Sr$_3$AsF$_3$ (space group Pm$\bar{3}$m) / r²SCAN+rVV10 / total magnetic moment per atom: 0.0 Bohr magnetons per atom
PdNiFe$_2$ (space group I4/mmm) / r2SCAN / total magnetic moment per atom: 1.8 Bohr magnetons per atom
Ba$_2$Sb (space group I4/mmm) / r2SCAN / total magnetic moment per atom: 0.1 Bohr magnetons per atom
ordered Rb$_{0.25}$K$_{0.75}$Cl (space group Im$\bar{3}$m) / DD-RSH-CAM with spin-orbit coupling / calculated band-gap energy: 8.7 eV
Co$_2$NaO$_4$ (space group Fd$\bar{3}$m) / r2SCAN / calculated band-gap energy: 0.0 eV
Mn$_2$Ba$_4$OS$_5$ (space group C222$_1$) / a learned potential, on a structure that the potential relaxed and DFT didn't / volume after relaxation with a machine-learning interatomic potential instead of DFT: 26.16 Å³/atom / E$_f$ (MLIP energy and geometry, not DFT-relaxed): -2.107 eV atom⁻¹ / ΔE$_{MLIP}$ vs. competing phases (MLIP-relaxed, not DFT-relaxed): 75 meV/atom
Ni$_4$Mn$_2$La (space group P6$_3$/mmc) / r2SCAN / largest atom-resolved magnetic moment: 3.93 μ_B / magnetization: 1.06 T / unsigned degree of spin polarisation at E$_F$: 50 % / energy change from FM to the most stable non-FM ordering: 15 meV per magnetic atom
Li2CuSb (space group F-43m) / HSE06 / total magnetic moment per atom: 0.0 Bohr magnetons per atom
Bi$_3$LaO$_2$S$_4$ (space group Pmma) / PBE / calculated band-gap energy: 0.8 eV
Y4MgO4S3 (space group R-3m) / r2SCAN / V/N: 17 Å³/atom
Li2PdGe (space group F-43m) / PBE / mass per unit volume: 5.72 g/cm^3 / energy relative to the most stable decomposition products: -74 meV/atom / energy of cohesion: 3.22 eV atom⁻¹ / DOS at the Fermi level: 0.35 per eV per atom
Tl2SrTa2O7 (space group I4/mmm) / r²SCAN+rVV10 / calculated band-gap energy: 2.2 eV